YSc2N3 (C2/m), +1.5% uniaxial strain along [010], other dimensions held / DFT-LDA / DOS near E_F (about ±0.4 eV) 0.044 states/eV per atom / ΔE vs. the undeformed cell 3.157 meV per atom / uniaxial stress σ (positive in tension) 5.839 GPa